Q: What does detailed balance with unit sticking on r2SCAN+rVV10//rev-vdW-DF2 give for AlBr2I adsorbed on the Al/Sc termination of Al3Sc(111) (remark: the same calculation in rev-vdW-DF2 missed its lab check on binding energies; some starts fell apart, so it may be short-lived)?
A: The log10 of the rate constant for desorption in s⁻¹ at 200 °C is -6.9, the log10 of the rate constant for desorption in s⁻¹ at 300 °C is -2.8 and the log10 of the rate constant for desorption in s⁻¹ at 400 °C is 0.1.

Task: estimate the LDA result for a 4-layer stack of H-MoTe2 in AbA CaC AcA CaC stacking (stacking sequence read from the bottom up, capital letters denote anions) (remark: not checked against measurements).
Answer: average electrostatic potential at the atoms of layer 2 relative to those of layer 1 (layers numbered from the bottom) 77.3 mV, average electrostatic potential at the atoms of layer 3 relative to those of layer 2 (layers numbered from the bottom) 2.9 mV and average electrostatic potential at the atoms of layer 4 relative to those of layer 3 (layers numbered from the bottom) -13.1 mV

Q: What does r2SCAN give for an O atom (neighbours Ga at 1.83 Å (which has 4 O), Ga at 1.85 Å (4 O), Ga at 1.99 Å (4 O); 2.99 Å from the defect) at an O vacancy holding one H (charge 0; as H on metal; the missing O was bonded to 3 Ga; nearest metals Ga at 1.9 Å, Ga at 2.0 Å, Ga at 2.4 Å, Ga at 3.4 Å and Ga at 3.6 Å) in amorphous-phase Ga2O3 (remark: a learned potential made the glass; it may ionize in a larger cell; this form is never the stable one in HSE06)?
A: The s contribution to the local spin moment in the PAW sphere is 0.020 electrons and the α minus β p-electron population in the atom's PAW sphere is 0.027 electrons.

Q: What does HSE06 give for a substitutional rhenium impurity at the silicon site (ReSi) in α-quartz SiO2 (spin-polarized, total moment 1 μB at charge state 0 and 2 μB at charge state -1, not the lowest-energy structure but a metastable one at charge state -1) (remark: such values missed their lab check)?
A: The E_rel (q = 0, from the q = -1 geometry) is 1.39 eV, the Huang–Rhys factor in charge state 0, starting from the geometry of charge state -1 is 39, the effective phonon energy ħΩ in charge state 0, along the 0/-1 configuration coordinate is 29 meV, the E_rel (q = -1, from the q = 0 geometry) is 1.46 eV, the Huang–Rhys factor in charge state -1, starting from the geometry of charge state 0 is 37 and the effective phonon energy ħΩ in charge state -1, along the 0/-1 configuration coordinate is 33 meV.

Task: estimate the vdW-DF2 result for aniline adsorbed on bare β-Mo2N(001) (0.69 intact molecules per nm²) (remark: the same calculation in r2SCAN+rVV10 missed its lab check; the surface is metastable, as it has a lower form).
Answer: adsorption energy (negative if bound) -1.13 eV

Q: What does transition-state theory on r2SCAN+rVV10 give for the reaction MoCl5 → MoCl4* + Cl* at a full inhibitor layer of butylphosphonic acid (bound by BuPO3H2 → PC4H10O3* + H*; 3.8 per nm²), less one molecule per cell, on clean C54-TiSi2(001) (1.57 nm² supercell, gas pressure 10 Pa) (remark: not checked against measurements; an unconfirmed saddle; other bonds change too; the adsorbed precursor is ionized, so this holds only at about one per cell; the slab has a lower form; with estimated vibrations)?
A: The log10 of the net turnover frequency in s⁻¹ at 250 °C, neglecting competing reactions is 4.1, the log10 of the net turnover frequency in s⁻¹ at 400 °C, neglecting competing reactions is 4.1 and the log10 of the net turnover frequency in s⁻¹ at 550 °C, neglecting competing reactions is 4.0.

Q: What does RPBE//rev-vdW-DF2 give for the reaction Ir(Me-amd)(CO)2* → Ir(CH3NC(CH3)NCH2)(CO)2* + H* on Ir(111) (Me-amd: N,N'-dimethylacetamidinate) (remark: the barrier may be too low, as DFT didn't follow the whole path)?
A: The ETS − EIS, with the adsorbed reactant as initial state is 1.27 eV and the transition-state level on the energy profile, with the gas-phase reactant as zero is -0.19 eV.

Task: estimate the PBEsol result for Ge-substituted wurtzite AlN (cation-site fraction 6.25%) with compensating cation vacancies (cation-site fraction 2.08%) (zero pressure, one Al44Ge3N48 SQS) (remark: the same calculation in r2SCAN+rVV10 missed its lab check).
Answer: ion-clamped dielectric constant perpendicular to c 4.63 and ε∞ parallel to c 4.86